orthorhombic MgLaScCd (space group Imm2, no. 44) / r2SCAN / volume: 26.7 Å³ per atom
CdPbSe2 (space group Pmc21) / SG4 / hole mass (harmonic mean over directions): 0.565 m_e
monoclinic AuGeTe4 (space group C2/m, no. 12) / PBEsol / lowest optical phonon at the zone centre (negative if imaginary): 37.14 cm⁻¹
W2MoS6 (space group Cm) / r²SCAN+rVV10 / volume: 18.1 Å³ per atom